With r2SCAN, we obtain for cleavage fracture on (111) planes in GaAs in F-43m (cut between atomic planes 2.46 Å apart, with Ga outermost on one side and As on the other) (remark: may depend on the slab's thickness) a maximum local magnetic moment at large rigid separation of 0.29 Bohr magnetons.